Computed values

compound & case & method & remark & BE (positive if bound) vs. 2 separate interstitial H 5.5 Å into a-InGa$_3$Zn$_2$O$_8$, E$_F$ set at the a-InGa$_3$Zn$_2$O$_8$ VBM [eV] & BE (positive if bound) vs. 2 separate interstitial H 5.5 Å into a-InGa$_3$Zn$_2$O$_8$, E$_F$ at the a-InGa$_3$Zn$_2$O$_8$ gap centre [eV] \\
\hline
V_O–2H complex near the interface of a-Al$_2$O$_3$ on a-InGa$_3$Zn$_2$O$_8$ & 0.3 Å into the amorphous InGa3Zn2O8 from interface 1 & r²SCAN & one site in one model; includes a wider rearrangement of the stack; a lower structure may be missing; the passivant doesn't stay bonded at the defect; a nearby site is lower; a lower state of another sort isn't counted; an unsure charge correction; its depth differs with its charge; not checked against measurements & -1.91 & -1.91 \\